Computed values

gaseous Cr(PF3), name: (trifluorophosphine)chromium / PBE0-D3(BJ)//ωB97X-D3(BJ) (remark: the quintet is spin-contaminated, so the true gap may differ much) / E_elec(S=2) − E_elec(S=3): 0.73 eV
gaseous Cr(acac)⁻, septet, anion of: (acetylacetonato)chromium / r²SCAN-D4//ωB97X-D3(BJ) (remark: the quintet is spin-contaminated, so the true gap may differ much) / E_elec(S=2) − E_elec(S=3): 0.53 eV
gaseous Mo(MeCp)⁻, septet, anion of: (methylcyclopentadienyl)molybdenum / ωB97M-V//ωB97X-D3(BJ) (remark: the quintet is spin-contaminated, so the true gap may differ much) / E_elec(S=2) − E_elec(S=3): 0.43 eV
gaseous MnI, name: manganese monoiodide / B2GP-PLYP-D3(BJ)//ωB97X-D3(BJ) (remark: the quintet is spin-contaminated, so the true gap may differ much) / E_elec(S=2) − E_elec(S=3): 0.53 eV
gaseous Mo(EtCp)⁻, septet, anion of: (ethylcyclopentadienyl)molybdenum / r²SCAN-D4//ωB97X-D3(BJ) (remark: the quintet is spin-contaminated, so the true gap may differ much) / E_elec(S=2) − E_elec(S=3): 0.69 eV
gaseous MnBr, name: manganese monobromide / r²SCAN-D4//ωB97X-D3(BJ) (remark: the quintet is spin-contaminated, so the true gap may differ much) / E_elec(S=2) − E_elec(S=3): 0.81 eV
gaseous CoF4⁺, septet, cation of: cobalt tetrafluoride / r²SCAN-D4//ωB97X-D3(BJ) (remark: the quintet is spin-contaminated, so the true gap may differ much; a ground state's spin is unsure) / E_elec(S=2) − E_elec(S=3): 0.14 eV